In on the As site near the interface of HfO2 on In-terminated InAs(001) (5.0 Å into the InAs from interface 2, the lower cation-terminated (001) face of InAs against HfO2, at a site bonded to 4 In) was studied in TASK (remark: one site in one model; shallow levels aren't counted), where its stable charge with the Fermi level at the VBM of InAs equals 1 e and its stable charge with the Fermi level at the CBM of InAs equals -1 e.